Calculated properties

When a Hf atom (in C12H15HfO; bonded to O and 10 C, and to O of the surface) of the adsorbed product of the step O-Hf(MeCp)2(OMe)* + H2O → O-Hf(MeCp)2(OH)* + MeOH (earlier: Hf(MeCp)2Me(OMe) binds at O-H and loses Me as CH4) on hydroxylated (-111) surface of monoclinic HfO2 with 2.3 terminal and 2.3 bridging OH groups per nm² (adsorbed at an areal density of 0.76/nm²) is calculated with r2SCAN ΔSCF on r2SCAN+rVV10 geometries (remark: not checked against measurements; the product may have lower forms; less sure for a transition metal in a compound), the core-level Hf 4f7/2 binding-energy shift (relative to Hf bonded to O and 11 C in gaseous Hf(MeCp)2Me(OMe)) is 0.47 eV, the initial-state part of the Hf 4f7/2 shift (relative to Hf bonded to O and 11 C in gaseous Hf(MeCp)2Me(OMe)) is 1.35 eV and the final-state (screening) part of the Hf 4f7/2 shift (relative to Hf bonded to O and 11 C in gaseous Hf(MeCp)2Me(OMe)) is -0.88 eV.